Simulation summary

When MgCsSbBr₆ (space group P312, #149) is calculated with HISS, the theoretical smallest direct gap is 4.153 eV. When InYGe₂O₇ (space group C2, #5) (biaxially strained by +2% in the (001) plane) is calculated with hybrid DFT (HSE06), the theoretical smallest direct gap is 4.575 eV. We ran hybrid DFT (HSE06) on Al₄Ga₃P₇ (space group R3m, #160) (cell parameters taken from Ga₃Al₄As₇) and found that its theoretical smallest direct gap is 2.220 eV. In the lab, unstrained GaSe (ε, P-6m2) shows a smallest direct gap of 2.03 eV (single crystal, optical absorption). We ran HSEsol on γ′-GaSe (space group R-3m) (-1.5% biaxial strain in the (0001) plane) and found that its theoretical smallest direct gap is 2.031 eV. When Sn₂GeSi₅ (space group Cmm2, #35) is calculated with DFT (r2SCAN), the theoretical smallest direct gap is 0.401 eV. When GeTi₃O₈ (space group P2/m, #10) is calculated with hybrid DFT (HSE06), the theoretical smallest direct gap is 3.175 eV. We ran r2SCAN0 on NiScAs (space group F4̄3m, #216) (biaxially strained by -0.5% in the (001) plane) and found that its theoretical smallest direct gap is 2.223 eV. When Al₅GaP₅As (space group Cm, #8) (biaxially strained by -2% in the (001) plane) is calculated with hybrid DFT (HSE06), the theoretical smallest direct gap is 2.269 eV. When Na2ZnSiTe4 (space group I-4) is calculated with r2SCAN+rVV10, the theoretical smallest direct gap is 2.219 eV. When Zn₃Cd₂S₂Te₃ (space group R3m, #160) is calculated with hybrid DFT (HSE06), the theoretical smallest direct gap is 0.953 eV. We ran DD-r2SCANH on SnBePAs (space group I2₁2₁2₁, #24) and found that its theoretical smallest direct gap is 1.583 eV. When Mg2Zn3S5 (space group R3m) is calculated with revM06, the theoretical smallest direct gap is 5.120 eV.